Hf3GeN in #63
functional: DFT-r2SCAN
density: 12.85 g/cm³
energy above competing phases: -21 meV/atom
cohesive energy: 6.83 eV/atom
states at Fermi level: 0.40 per eV per atom